Simulation summary

Within r²SCAN, from the optical spectrum, LiHfS$_2$ (space group P6$_3$/mmc) (wavelength: 633, thickness: 10) is found to have a conduction-electron plasma energy of 2.93 eV. Within r²SCAN, from the optical spectrum, KBa$_3$Ta$_4$O$_{12}$ (space group Im$\bar{3}$m) is found to have a conduction-electron plasma energy of 4.34 eV.